DFT results

r2SCAN run on orthorhombic Ba₃Al₂Sn₂ (space group Immm, #71) finished: reflectivity (450 nm) = 46 %, reflectivity (550 nm) = 43 %, reflectivity (633 nm) = 41 %, reflectivity (650 nm) = 42 %
r2SCAN run on tetragonal YCo₂P₂ (space group P4/nmm, #129) finished: reflectivity (450 nm) = 43 %, reflectivity (550 nm) = 46 %, reflectivity (633 nm) = 44 %, reflectivity (650 nm) = 44 %
r2SCAN run on orthorhombic MgPtAl₄ (space group Cmcm, #63) finished: reflectivity (450 nm) = 68 %, reflectivity (550 nm) = 70 %, reflectivity (633 nm) = 67 %, reflectivity (650 nm) = 67 %
r2SCAN run on tetragonal Sc₃CoRh₂ (space group P4/mmm, #123) finished: reflectivity (450 nm) = 39 %, reflectivity (550 nm) = 39 %, reflectivity (633 nm) = 50 %, reflectivity (650 nm) = 52 %
r2SCAN run on orthorhombic CaNiZn₂ (space group Cmcm, #63) finished: reflectivity (450 nm) = 56 %, reflectivity (550 nm) = 61 %, reflectivity (633 nm) = 63 %, reflectivity (650 nm) = 64 %
r2SCAN run on tetragonal RhPtAg (space group P4/nmm, #129) finished: reflectivity (450 nm) = 66 %, reflectivity (550 nm) = 75 %, reflectivity (633 nm) = 74 %, reflectivity (650 nm) = 75 %
r2SCAN run on hexagonal nickel polonide (space group P6₃/mmc, #194) finished: reflectivity (450 nm) = 42 %, reflectivity (550 nm) = 66 %, reflectivity (633 nm) = 68 %, reflectivity (650 nm) = 68 %
r2SCAN run on Rh5Zn4Ge (space group P4/mmm) finished: reflectivity (450 nm) = 49 %, reflectivity (550 nm) = 50 %, reflectivity (633 nm) = 53 %, reflectivity (650 nm) = 53 %